Simulation summary

When the aqueous-phase deprotonation step [FeF2(H2O)4] → [FeF2(OH)(H2O)3]⁻ + H⁺ is calculated with r2SCAN-D4/SMD//B3LYP-D4 with 12 explicit outer waters (remark: the same calculation in ωB97M-V/SMD missed its lab check; the method's mean absolute error on like measurements is 2.6 log units), the dissociation constant (pKa, 25 °C) is 9.8.

When the reaction O-H* + Ru(EtCp)(NC4H4) → O-Ru(EtCp)* + pyrrole (Ru(EtCp)(NC4H4) = (ethylcyclopentadienyl)(pyrrolyl)ruthenium) at a full inhibitor layer of acetic acid (bound by AcOH + OH* → C2H3O2* + H2O; 0.7 per nm²) on model SiOCH: methylated a-SiO2, 2.8 Si-CH3 nm⁻², 1.4 OH nm⁻² (A = 1.45 nm², P = 10 Pa) is calculated with transition-state theory on optB88-vdW//r2SCAN+rVV10 (remark: not checked against measurements; one patch of a glass that a learned potential made; the slab may have a lower form; with estimated vibrations), the Arrhenius activation energy for desorption of the gaseous product at 250 °C is 0.93 eV and the base-10 logarithm of the product desorption rate constant in s⁻¹ at 250 °C is 8.5.

We ran rev-vdW-DF2 on the reaction Ta(NH2)Br* → Ta(NH2)* + Br* on N-terminated ε-TaN(10-11) (remark: this method puts whole depositions too far uphill) and found that its reaction energy at infinite separation of the adsorbed species is 0.14 eV.

When C at the Mo/α-Al2O3 coincidence phase boundary, (110) plane of Mo against the Al-terminated (0001) plane of α-Al2O3 (most stable interstitial site, one solute atom per 0.77 nm², matched at 11:4 surface cells, rotated by 7.1°, Al2O3 strained by 2.4% and -3.9%) is calculated with r²SCAN (remark: not checked against measurements; an idealized interface, with no sites tried inside the Al2O3; the cell's two interfaces act on each other across the thin layer), the impurity segregation energy, bulk Mo interstitial site as zero (negative = exothermic segregation) is -2.00 eV.